marcasite FeTe2, S_Te, 1 in 16
functional: rSCAN
density of states within about 0.4 eV of the Fermi level: 0.139 states/eV per atom

rock-salt TiC (001) surface [Fm-3m], 12.9 Å film
functional: PW91
remark: doubtful: it includes the strain energy of another functional's geometry
surface energy: 1.6 J/m2
experiment: TiC (Fm-3m): mean surface energy 1.19 J/m² (polycrystal)

Ga4SeS3 [Cm], sheet, 1 layer
functional: PBE+D3(BJ)
remark: doubtful
electron affinity: 4.0 eV

TiP-type ZrAs (11-20) surface, 7.6 Å film
functional: LDA
work function: 4.3 eV

TiMo2TaS8 [Pmm2], neutral S_Mo (site 1 of 2), 24-atom cell, from the pure elements
functional: PET-OMat-S (machine-learned potential)
remark: doubtful: it includes the strain energy of another functional's geometry
formation energy: 4.5 eV

GeSSe, sheet
functional: rSCAN
remark: doubtful
electron affinity: 5.5 eV

SnSiO4 [P21], Ta substituting for Sn, 1 in 4
functional: r2SCAN
net spin moment of the cell: 1 μB
largest spin moment on one atom: 0.324 μB

TiS (11-20) surface [P-6m2], 11.2 Å film
functional: PW91
density of states within about 0.2 eV of the Fermi level: 0.805 states/eV per atom

ZrTi2C (11-20) surface [P6_3/mmc], 6.1 Å film
functional: PBEsol
mean distance to the nearest neighbour: 2.248 Å
distance between the film's outermost nuclei: 4.469 Å
shortest distance between two atoms: 1.981 Å

PtSSe [C2/m], free-standing 2D crystal, 2 layers
functional: optB86b-vdW
electron affinity: 4.9 eV

HfTiN2 [P4/mmm], H_N (next to 4 Hf and 2 Ti), under +2% of biaxial strain in the (001) plane, 1 in 16
functional: PBEsol
lattice constant a: 3.158 Å
lattice constant c: 4.337 Å
mean distance from the doped site to its 6 nearest neighbours: 2.234 Å
change in volume per atom: -0.021 %

CsTe2O6 [R-3m], Se_Te (site 1 of 2), 1 in 8
functional: r2SCAN
lattice constant a: 7.339 Å
lattice constant c: 17.88 Å
mean distance from the doped site to its 6 nearest neighbours: 2.021 Å
change in volume per atom: -2.483 %

NbAs2 [C2/m], (100) surface, 12.2 Å film
functional: PET-MAD-S 1.6 (machine-learned potential)
surface energy: 1.5 J/m2

TiSnS2Te2 [P3m1], neutral Te vacancy (next to 3 Sn), 24-atom cell, from the pure elements
functional: PBEsol
remark: doubtful: it includes the strain energy of another functional's geometry
formation energy: 0.3 eV

Co2GaAl2 (11-20) surface [P3m1], 6.0 Å film
functional: PBE
density of states within about 0.2 eV of the Fermi level: 0.929 states/eV per atom

NaLiAg6I8 [F-43m]
functional: GFN1-xTB (tight binding)
volume: 36 Å³/atom

LaAl2Pb2 (10-11) surface [P-3m1], 7.3 Å film
functional: LDA
surface energy: 0.5 J/m2

NbW (010) surface [Cmme], 9.1 Å film
functional: SevenNet-l3i5 (machine-learned potential)
surface energy: 2.7 J/m2

Mn3Pt (10-10) surface [P6_3/mmc], 8.9 Å film
functional: PBE
remark: doubtful: it includes the strain energy of another functional's geometry
surface energy: 2.5 J/m2

Ga3AlP2As2 [Cm]
functional: PBE
theoretical smallest direct gap: 1.106 eV

Ti2C [I4_1/amd], N_C, 1 in 8
functional: PBEsol
density of states within about 0.4 eV of the Fermi level: 0.523 states/eV per atom

LaSn2 (100) surface [Cmmm], 4.5 Å film
functional: PBEsol
surface energy: 1.0 J/m2

InAlO3 [R3c]
functional: SevenNet-l3i5 (machine-learned potential)
elastic constant C44: 83.18 GPa

Cd3SeTe2 (11-20) surface [P3m1], 8.9 Å film
functional: HSE06
ionization energy: 5.9 eV

Ni3Ag3Sn2 [P-4m2]
functional: PBE
elastic constant C33: 122.1 GPa
elastic constant C44: 52.73 GPa
Poisson's ratio (Hill average): 0.401

HfZrSe4 [P-3m1], Bi_Se (site 1 of 4), 1 in 24
functional: rev-vdW-DF2
lattice constant a: 3.741 Å
lattice constant c: 24.86 Å
mean distance from the doped site to its 3 nearest neighbours: 3.036 Å
change in volume per atom: 0.472 %

Al, slab model of the (001) surface, about 10 Å thick, with Ag for the outermost Al
functional: rSCAN
remark: doubtful
density of states within about 0.2 eV of the Fermi level: 0.432 states/eV per atom

gamma-P3N5 (100) surface [Imm2], 5.2 Å film
functional: LAK
ionization energy: 7.0 eV

In2TeSe [P3m1]
functional: SevenNet-0+D3(BJ) (machine-learned potential)
lowest optical phonon at the zone centre (negative if imaginary): 12.42 cm⁻¹

Hf3TiS8 [P-3m1], sheet, 2 layers
functional: r2SCAN
electron affinity: 5.6 eV

SrCaPBr [P4/mmm]
functional: PBEsol
volume: 27 Å³/atom

Ti4CN3 [Pmmm], O_N (site 2 of 2), 16.7% O
functional: PBEsol
density of states within about 0.4 eV of the Fermi level: 0.372 states/eV per atom